DFT results

LDA run on SnGe7 (space group Imm2), neutral Ge vacancy (site 5 of 7), 32-atom cell, Ge-rich (remark: doubtful: it includes the strain energy of another functional's geometry) finished: E_f = 2.22 eV